First-principles data

hybrid DFT (HSE06) predicts that the complex formed by the H interstitial and a substitutional Ca impurity at the Ga site in α-GaN (charge +1, spin 1/2, about C1 symmetry, nucleus: Ga with 4 N at 1.91 to 1.98 Å, 1.98 Å from the atom with the most spin) (remark: the isotropic part lacks core polarization) has a gallium-69 hyperfine parameter along the principal axis of weakest coupling of -81.8 MHz, a middle principal value of A(⁶⁹Ga) by magnitude of -86.1 MHz and a ⁶⁹Ga principal hyperfine coupling constant (largest in magnitude) of -89.6 MHz.
harmonic transition-state theory on r2SCAN+rVV10//rev-vdW-DF2 gives the reaction Al(iPr-amd)I* → AlI* + iPr-amd* on Al/Cu-terminated η2-CuAl(001) (axes b < c < a) (iPr-amd: N,N'-diisopropylacetamidinate) (remark: the same calculation in rev-vdW-DF2 missed its lab check on barriers) a log10 of the forward rate constant in s⁻¹ at 200 °C of 0.1, a log10 of the forward rate constant in s⁻¹ at 300 °C of 2.6, a log10 of the forward rate constant in s⁻¹ at 400 °C of 4.4 and a base-10 logarithm of the per-site reverse rate constant in s⁻¹ at 300 °C and unit coverages of 3.9.
LAK on r2SCAN geometries gives an O atom (bonded to 2 In, 1 Ga and 1 Zn; 3.52 Å from the defect) at an O vacancy (charge 0; the missing O was bonded to 2 In, 1 Ga and 1 Zn; nearest metals Zn at 1.7 Å, Ga at 2.0 Å, In at 2.4 Å, In at 2.6 Å and Ga at 3.2 Å) in amorphous phase of In-Ga-Zn-O with 4:1:1 cation stoichiometry (remark: such values missed their lab check; a learned potential made the glass) a ¹⁷O quadrupole coupling constant (C_Q) of -2.47 MHz.
PBEsol on HSE06 geometries gives Be on Al's site in α-Al2O3 (R-3c) (charge +1, spin 1, about C1 symmetry, nucleus: Al with 6 O at 1.82 to 1.98 Å, 1.89 Å from the atom with the most spin) a ²⁷Al CQ of -2.14 MHz and a ∫(ρ↑ − ρ↓) dV over the atom's Voronoi cell of -0.004 electrons.